Computed values

DFT (r2SCAN) gives Si on C's site near the interface of nitrided SiO2 on the polar faces of 4H-SiC (0.4 Å into the 4H-SiC from interface 2, the C face, (000-1), of 4H-SiC against nitrided SiO2, at a site bonded to 1 O + 3 Si) (remark: one site in one model; one charge is only metastable; the same calculation in HSE06 missed its lab check) a defect level (+1/0) above E_V of 4H-SiC of -0.04 eV.

TASK predicts that interstitial C near the interface of Al2O3 on 4H-SiC(0001) (2.8 Å into the amorphous Al2O3 from interface 1, the Si face, (0001), of 4H-SiC against Al2O3, bonded to 1 Al + 2 O at charge +2, bonded to 2 Al + 1 H + 1 O at charge -2) (remark: one site in one model; its rebonding leaves an atom further out short of a bond; the defect moves or rebonds away from this site; the same calculation in HSE06 missed its lab check) has a defect level (0/-1) above E_V of 4H-SiC of 1.55 eV and a defect level (-1/-2) above E_V of 4H-SiC of 2.41 eV.